DFT results

DFT-LDA gives Mo2HfWSe8 (Pmm2, orthorhombic) a near-Fermi-level density of states (DOS, window half-width ≈ 0.4 eV) of 0.336 states/eV per atom.

DFT-LDA gives the rock-salt burnt lime(001) surface (Fm-3m, cubic) (film thickness 14.2 Å) a nearest-neighbor distance averaged over all atoms of 2.327 Å, a film thickness measured between the outermost atomic centers of 11.74 Å and a minimum interatomic distance of 2.306 Å.

DFT-LDA predicts that the PbHgLa2Si2(010) surface (Imm2, orthorhombic) (film thickness 6.8 Å) has a near-Fermi-level density of states (DOS, window half-width ≈ 0.2 eV) of 0.633 states/eV per atom.

GGA-PBE gives the NbScSi4(110) surface (F222, orthorhombic) (film thickness 6.4 Å) (remark: doubtful: it includes the strain energy of another functional's geometry) a γ_surf of 1.99 J m-2.

GGA-PBE predicts that the (110) surface of MoSi2-type Ti2Pd (I4/mmm) (11.0 Å film) has a γ_surf of 1.93 J m-2.

HSE06@PBE gives the Li3PS2Se2(110) surface (Fmm2, orthorhombic) (film thickness 14.4 Å) (remark: doubtful: the step to a band edge, which was taken from another method's bands, may not hold here) an E_vac − E_VBM of 6.64 eV.

PW91 predicts that the C49 titanium disilicide(001) surface (Cmcm, orthorhombic) (film thickness 3.5 Å) has a near-Fermi-level density of states (DOS, window half-width ≈ 0.2 eV) of 0.704 states/eV per atom.

r2SCAN+rVV10 gives As substituting for S (site 2 of 3) in Sn2S3Se (P3m1) (under +1% of biaxial strain in the (0001) plane, 1 in 12) (remark: doubtful) a net magnetic moment of the simulation cell (spin only) of 0.111 μ_B and a max. atomic spin moment ms of 0.026 μ_B.